Computed values

We ran PBE0 on bütschliite K2Ca(CO3)2 and found that its calculated E_g^dir is 6.95 eV.
When beta-Ge3N4 (P63/m) is calculated with rev-vdW-DF2, the calculated E_g^dir is 1.94 eV.